Computed values

Q: What does DD-r²SCAN give for N replacing O (N$_{O}$) in zircon-type hafnium silicate (total spin moment of 1 μB in the +2 charge state and 0 μB in the +1 charge state, with a metastable structure in the +1 charge state) (remark: one charge is never the lowest (negative U); the same atoms are lower as another defect)?
A: The mass-weighted displacement ΔQ between the charge states (+2/+1) is 2.29 amu^½ Å and the largest displacement of an atom between the charge states (+2/+1) is 0.12 Å.

Q: What does HSE06 give for a substitutional fluorine impurity (F_O) in amorphous In-Ga-Zn-O of composition In:Ga:Zn = 2:3:1 (nearest neighbors of the original O atom: Ga (1.91 Å), Zn (1.95 Å), Zn (1.98 Å), In (2.20 Å)) (remark: a learned potential made the glass; not checked against measurements; one site in one model; a lower form of another sort isn't counted)?
A: The reaction energy of filling the O vacancy (negative if favourable) (from ½F2, charge 0 when empty and +1 when filled, Fermi level at the conduction band minimum) is -3.93 eV and the reaction energy of filling the O vacancy (negative if favourable) (from ½F2, charge +2 when empty and +1 when filled, Fermi level at the conduction band minimum) is -4.90 eV.

Task: estimate the TASK on r²SCAN+rVV10 geometries result for 2H-WSe2 (P63/mmc) with Br on 6.25% of the Se sites (2.0×10²¹ cm⁻³) (bulk layered crystal, periodic array of neutral dopants, at the undoped r2SCAN+rVV10 lattice, no spin-orbit coupling) (remark: the same calculation in HSE06 missed its lab check; the sampled k-points may miss some valleys).
Answer: optical effective mass (undoped host with as many electrons in jellium) 0.636 m_e and unscreened plasma energy (undoped host with as many electrons in jellium) 2.09 eV

Q: What does r²SCAN molecular dynamics give for the N primary knock-on atom (PKA) in silicon nitride (beta-Si$_{3}$N$_{4}$, struck atom on a threefold rotation axis, 3 bonds to Si, box of 182 atoms at 0 K, initial kinetic energy 20.6 eV directed at approx. 3° to [$\bar{1}$010], 50° from the vector to a bonded atom, Si atom 1.1 Å ahead and 1.3 Å off the recoil line, single simulation)?
A: The number of vacant N sites left is 1, the number of vacant Si sites left is 0.00, the number of atoms left out of place (interstitial, shifted or on another element's site) is 2, the number of atoms that took a like atom's site is 0.00 and the final distance of the struck atom from its site is 1.6 Å.

Q: What does r²SCAN+rVV10 give for a surface W atom (bonded to O and 10 W, and to O of the adsorbate; 1.2 Å below the adsorbate-free surface's top heavy atom; one of 2 alike) beside reacted HCOOH (split into CH2O (on W) and O (on W)) on O(2×1)/W(110) with threefold-hollow adsorption at θ_O = 0.5 (adsorbate coverage of 0.88 per nm²) (remark: other products may be lower)?
A: The bond length W-O is 2.05 Å, the shortest bond length W-W is 2.66 Å, the longest bond length W-W is 3.17 Å and the bond length W-O (to the adsorbate) is 2.00 Å.

Q: What does TASK on r²SCAN geometries give for Te-site-doped CdTe (F-43m) with 4.5×10²⁰ Cl atoms per cm³ (3.12% of that sublattice) (neutral dopants in a periodic supercell, lattice constants fixed at the undoped r2SCAN+rVV10 values, without SOC) (remark: not checked against measurements; the Fermi level is uncertain; the sampled k-points may miss some valleys)?
A: The Fermi level above the conduction band edge is 0.841 eV.

Q: What does r²SCAN ΔSCF on r²SCAN+rVV10 geometries give for a surface Si atom (bonded to 3 O, and to N of the adsorbate; 0.1 Å below the adsorbate-free surface's top heavy atom) beside the adsorbed product of the step SiMe3(NMe2) → SiMe3* + NMe2* on bare α-quartz SiO2(0001), closed by siloxane bridges (coverage 0.70 per nm²) (remark: its lab check passed, but had no case like this; the product may have lower forms)?
A: The core-level Si 2p3/2 binding energy (from the vacuum level of the adsorbate-free surface, calibrated to one measured line) is 108.34 eV, the core-level Si 2p3/2 binding-energy shift (relative to the substrate's own line) is -0.64 eV, the initial-state part of the Si 2p3/2 shift (relative to the substrate's own line) is -0.33 eV and the final-state (screening) part of the Si 2p3/2 shift (relative to the substrate's own line) is -0.31 eV.

Task: estimate the r2SCAN result for oxygen interstitial defect in amorphous In-Ga-Zn oxide of metal composition In:Ga:Zn = 2:1:2 (average over sites) (remark: a learned potential made the glass; not checked against measurements; it may sooner change its charge at some sites; a lower hop is often missed).
Answer: lowest single-hop barrier (charge -2, the spare oxide ion moves on) 0.60 eV

Task: estimate the PBEsol result for S$_{i}$ diffusion in magnesium oxide (path: the lowest for long-range travel, charge 0) (remark: a rival form or path lies close; not checked against measurements).
Answer: migration volume (positive if pressure raises the barrier) 0.0 Å³, slope of the migration barrier with tensile biaxial strain in the (001) plane (minimum over orientations) -153 meV/%, slope of the migration barrier with tensile biaxial strain in the (001) plane (maximum over orientations) 76 meV/%, slope of the migration barrier with tensile strain under uniaxial stress along [110] (minimum over orientations) -153 meV/% and slope of the migration barrier with tensile strain under uniaxial stress along [110] (maximum over orientations) 36 meV/%

Task: estimate the r²SCAN+rVV10 result for m-phase Hf$_{0.5}$Zr$_{0.5}$O$_{2}$ (P21/c) containing yttrium at 3.12% and phosphorus at 3.12% of all cations (relaxed lattice parameters and positions (zero stress), one Hf$_{15}$Zr$_{15}$YPO$_{64}$ SQS, no configurational averaging).
Answer: monoclinic angle 98.7 degrees and volume per cation site 34.95 Å³

Q: What does HSE06+rVV10 on r²SCAN+rVV10 geometries give for one Re adatom on free-standing monolayer 1H-MoS$_{2}$ with one Mo replaced by Nb (remark: the same calculation in r2SCAN+rVV10 missed its lab check)?
A: The energy relative to the free atom (at the transition state for passing through) is -1.02 eV and the energy relative to an adatom on the pristine sheet (at the transition state for passing through) is 0.30 eV.

Task: estimate the HSE06 on r²SCAN geometries result for a Zn atom (bonded to 4 O; 3.89 Å from the defect) at interstitial H (charge -1; as a hydroxyl; nearest metals Zn at 2.4 Å, Zn at 2.4 Å, Zn at 2.7 Å, Zn at 2.8 Å and Zn at 2.9 Å) in a-InZnO (In:Zn = 1:3) (remark: such values missed their lab check; a learned potential made the glass; it may ionize in a larger cell; metals trap two of the electrons, and in HSE06 such forms are almost never as stable as charge +1; includes a lasting rearrangement of the glass).
Answer: quadrupole coupling C_Q of ⁶⁷Zn 23.4 MHz